* lanthanum chromium selenide (LaCrSe3) (Pnma): DFT (r2SCAN) formation enthalpy -1.60 eV per atom
* Mn-Ir-Pt-Al compound Mn2IrPtAl (Cmmm): DFT (r2SCAN) formation enthalpy -0.67 eV per atom
* zirconium nickel silicide (ZrNiSi) (Pnma): DFT-PBE formation enthalpy -0.92 eV per atom
* Mg-Cd-Pb compound Mg3Cd4Pb5 (P4/mmm): DFT (r2SCAN) formation enthalpy -0.03 eV per atom
* Eu-Co-Ga compound EuCoGa5 (P4/mmm): DFT (r2SCAN) formation enthalpy -0.36 eV per atom
* ScAlCO (P63mc): DFT (r2SCAN) formation enthalpy -1.93 eV per atom
* GeAs4Te5 (P3m1): r²SCAN+rVV10 formation enthalpy 0.04 eV per atom
* potassium yttrium telluride (KYTe2) (P63/mmc): r²SCAN+rVV10 formation enthalpy -1.66 eV per atom
* AlGe2TaO6 (R3): DFT (r2SCAN) formation enthalpy -2.33 eV per atom
* Co2BS4 (Fd-3m): DFT-PBE formation enthalpy -0.27 eV per atom
* IrSbAs (P21/c): DFT (r2SCAN) formation enthalpy -0.52 eV per atom
* sodium vanadium nitride (NaVN2) (Cmce): DFT (r2SCAN) formation enthalpy -0.82 eV per atom
* Rb3IO5 (Cmcm): hybrid DFT (HSE06) formation enthalpy -1.08 eV per atom
* Hf2CS2 (P-3m1): DFT (r2SCAN) formation enthalpy -1.41 eV per atom
* CsMn4SbP2 (P4mm): r²SCAN+rVV10 formation enthalpy -0.55 eV per atom
* K2Cr2HAsO10 (P31): r²SCAN+rVV10 formation enthalpy -1.78 eV per atom